rev-vdW-DF2 predicts that Ti3Te2Se (C2/m) has a heat of formation of -0.8 eV per atom.